Computed values

amorphous Ga-Zn mixed oxide with a molar Ga-to-Zn ratio of 2:1, Zn atom (bonded to 4 O at 1.93 to 1.99 Å), quenched sample no. 8, free of defects
functional: r2SCAN with semicore states
remark: such values missed their lab check; a learned potential made the glass; the sign means little, as η is near 1
quadrupole coupling C_Q of ⁶⁷Zn: 11.8 MHz

amorphous In-Zn oxide (In:Zn = 1:3), Zn atom (bonded to 4 O; 2.36 Å from the defect) at interstitial H (charge -1; as a hydroxyl; nearest metals Zn at 2.4 Å, Zn at 2.9 Å, In at 2.9 Å, Zn at 2.9 Å and In at 3.0 Å)
functional: HSE06 on r2SCAN geometries
remark: such values missed their lab check; a learned potential made the glass; it may ionize in a larger cell; metals trap two of the electrons, and in HSE06 such forms are almost never as stable as charge +1; includes a lasting rearrangement of the glass
quadrupole coupling C_Q of ⁶⁷Zn: 14.5 MHz

amorphous Ga-Zn mixed oxide with a molar Ga-to-Zn ratio of 1:5, Zn atom (bonded to 4 O; 2.37 Å from the defect) at interstitial H (charge -1; as a hydroxyl; nearest metals Zn at 2.3 Å, Zn at 2.4 Å, Zn at 2.6 Å, Ga at 2.6 Å and Zn at 2.6 Å)
functional: HSE06 on r2SCAN geometries
remark: such values missed their lab check; a learned potential made the glass; metals trap two of the electrons, and in HSE06 such forms are almost never as stable as charge +1; includes a lasting rearrangement of the glass
quadrupole coupling C_Q of ⁶⁷Zn: 16.4 MHz

amorphous In-Zn mixed oxide with a molar In-to-Zn ratio of 1:2, Zn atom (bonded to 4 O; 3.14 Å from the defect) at an O vacancy with one H 2.4 Å away (charge -1; as H on metal; the missing O was bonded to 2 In and 2 Zn; the metals nearest to the vacant site are In at 1.8 Å, Zn at 2.2 Å, In at 2.4 Å, Zn at 2.4 Å and Zn at 3.5 Å)
functional: LAK on r2SCAN geometries
remark: such values missed their lab check; a learned potential made the glass; it may ionize in a larger cell; metals trap two of the electrons, and in HSE06 such forms are almost never as stable as charge +1; the sign means little, as η is near 1
quadrupole coupling C_Q of ⁶⁷Zn: -18.8 MHz